First-principles data

* amorphous In-Ga-Zn-O (In:Ga:Zn = 1:2:1), O atom (neighbours Ga at 1.83 Å (which has 4 O), Ga at 1.86 Å (5 O), In at 2.13 Å (5 O)), quenched structure 3, no defects: LAK ΔSCF on r²SCAN geometries (remark: not checked against measurements; a learned potential made the glass) O 1s core-level shift (CLS) from the mean O binding energy in the pristine film 0.48 eV
* β-Si3N4(0001) with mixed OH/NH termination (6.0 and 6.0 groups per nm², respectively), tetrakis(tert-butoxo)hafnium adsorbed, 1.50 nm² surface unit cell: ωB97M-V//r²SCAN+rVV10 (remark: not checked against measurements; the slab has a lower form) molecular adsorption energy (negative if bound) -1.19 eV
* amorphous In-Ga-Zn-O (In:Ga:Zn = 3:1:1), random O atom, without defects: r²SCAN with a full core hole (remark: such values missed their lab check; a learned potential made the glass) ⟨E_onset⟩ of the O K edge (mean of 5 sites coordinated to 3 In, σ_abs = 0.25 Mb, broadening 1 eV, aligned to exp. ZnO peak) 531.10 eV, mean O K-edge onset energy of the 7 sites coordinated by 3 In and 1 Ga (at a cross section of 0.25 Mb, 1 eV broadening, aligned to the experimental ZnO peak) 531.97 eV, ⟨E_onset⟩ of the O K edge (mean of 4 sites coordinated to 4 In, σ_abs = 0.25 Mb, broadening 1 eV, aligned to exp. ZnO peak) 531.64 eV, E_centroid (O K-edge XAS, 528–548 eV, 1 eV broadening, calibrated to expt. ZnO peak, avg. of 32 sites) 538.39 eV, lowest of 32 site-resolved oxygen K-edge absorption centroids (taken from 528 to 548 eV, spectra broadened by 1 eV and calibrated to the experimental ZnO peak) 537.89 eV, O K-edge absorption centroid (528–548 eV, 1 eV broadening, calibrated to the measured ZnO peak, maximum over 32 sites) 538.85 eV
* SnO2 (P42/mnm) with a substitutional molybdenum concentration of 1.1×10²¹ cm⁻³ (4.17% of the tin positions), neutral dopants in a periodic supercell, undoped r2SCAN lattice parameters, without SOC: TASK on r²SCAN geometries (remark: not checked against measurements) mean energy of the minority-spin Mo d level in the conduction band (above the valence band edge) 4.77 eV, bottom of the minority-spin Mo d level in the conduction band (above the valence band edge) 4.38 eV, top of the minority-spin Mo d level in the conduction band (above the valence band edge) 5.25 eV, occupied fraction of the Mo d-derived minority-spin level inside the conduction band 0.0 %, share on Mo of the minority-spin Mo d level in the conduction band 70 %
* CH2CNCH2* dissociation into CH2CN* and CH2* on Cu(111): RPBE//rev-vdW-DF2 (remark: not checked against measurements) reaction energy for separately adsorbed reactants and products 0.66 eV
* amorphous In-Ga-Zn-O (In:Ga:Zn = 5:1:3), In atom (bonded to 5 O; to 6 O without the defect; 2.41 Å from the defect) at an O vacancy (charge +2; the missing O was bonded to 3 In; nearest metals In at 2.1 Å, In at 2.4 Å, In at 2.5 Å, Ga at 3.1 Å and Zn at 3.5 Å): r2SCAN (remark: such values missed their lab check, which had only other elements; a learned potential made the glass) ¹¹⁵In quadrupole coupling C_Q (eQV_zz/h) 225 MHz, asymmetry parameter of the nuclear quadrupole interaction 0.39
* gas-phase ion-pair formation e⁻ + Pd(allyl)(OH) → Pd(OH)⁻ + allyl⁺ + e⁻: PBE0-D3(BJ)//ωB97X-D3(BJ) (remark: not checked against measurements) 0 K thermochemical threshold energy 9.63 eV
* gas-phase reaction SiCl3(CH2CH2CH3) + SiH(OSiH3)3 → Si(OSiH3)3(SiCl2(CH2CH2CH3)) + HCl, second reactant: a molecular model of a hydride; surface modeled: silica: r²SCAN-D4//ωB97X-D3(BJ) (remark: not checked against measurements) enthalpic barrier at 298 K from infinitely separated reactants along the singlet reaction path 213.9 kJ/mol
* NiAl in Pm-3m, Ag on Ni's site: optB86b-vdW on r²SCAN geometries (remark: not checked against measurements) solution energy of Ag relative to bulk Ag and bulk Ni 1.68 eV
* amorphous In-Ga-Zn oxide (In:Ga:Zn = 2:1:1), In atom (bonded to 5 O at 2.01 to 2.45 Å), defect-free, quenched sample 3: r2SCAN (remark: such values missed their lab check, which had only other elements; a learned potential made the glass) ¹¹⁵In quadrupole coupling C_Q (eQV_zz/h) -403 MHz, asymmetry parameter of the nuclear quadrupole interaction 0.29
* NF3-adsorbed α-cristobalite SiO2 (101) surface, 4.9 single silanol groups/nm², non-dissociative adsorption, θ = 0.61 nm⁻²: HSE06-D3//r²SCAN+rVV10 (remark: the same calculation in r2SCAN+rVV10 missed its lab check) adsorption energy E_ads (negative = exothermic) -0.16 eV
* CuAu-type InGaAs2, Cr interstitial migration, an ordered alloy, path: the lowest for long-range travel within one plane, charge +1: HSE06 (remark: not checked against measurements) migration barrier 0.41 eV